## monoclinic HfO2 (space group P2_1/c), Lu(Hf)–S(O), global-minimum configuration found for each charge state
DFT (r2SCAN) results
remark: not checked against measurements
lowest principal value of the force dipole tensor at defect charge q = +1, Fermi level at the top of the valence band (positive when it dilates the crystal): 12.8 eV
elastic dipole tensor, middle principal component, q = +1, E_F at VBM, positive if the defect expands the lattice: 17.8 eV
maximum principal elastic dipole, charge +1, E_F − E_VBM = 0 (positive for expansion): 25.0 eV

## 4H-SiC (space group P6_3mc), Be(Si)–F(i), global-minimum configuration found for each charge state
hybrid DFT (HSE06) results
remark: not checked against measurements
lowest principal value of the force dipole tensor at defect charge q = -1, Fermi level at the top of the valence band (positive when it dilates the crystal): 1.1 eV
elastic dipole tensor, middle principal component, q = -1, E_F at VBM, positive if the defect expands the lattice: 3.6 eV
maximum principal elastic dipole, charge -1, E_F − E_VBM = 0 (positive for expansion): 30.1 eV